With HSE06, we obtain for Cd2CaSrP3 (space group Cm) a mean distance from Sr to its 11 nearest neighbours of 3.288 Å and a mean distance from Ca to its 11 nearest neighbours of 3.264 Å.